Calculated properties

crystal  space group  method  D(E) averaged from about 0.4 eV below to about 0.4 eV above E_F [states/eV per atom]
D022 vanadium trialuminide  I4/mmm  rMS-RPBEl  0.267